OH-terminated amorphous SiO$_{2}$ (4.1 OH nm⁻²), band of the umbrella of CH3 bonded to Si (3 modes per cell) at the reacting site after the step O-H* + SiMe3Cl → O-SiMe3* + HCl, 1.5 nm² cell | DFT-PBEsol (remark: such values missed their lab check in r2SCAN+rVV10; one small patch, and a learned potential made the glass; the product may have lower forms) | mean harmonic wavenumber weighted by IR intensity: 1211 cm^-1
Si(001)-2×1 with all other surface sites capped by H, band of the antisymmetric deformation of SiH3 bonded to Ge (4 modes per cell) at the reacting site after the step Si2H6(g) → SiH3* + SiH3* (at the two atoms of one dimer (bare Ge and bare Ge)), 2.4 nm² cell | DFT-PBEsol (remark: the product may have lower forms) | mean harmonic wavenumber weighted by IR intensity: 887 cm^-1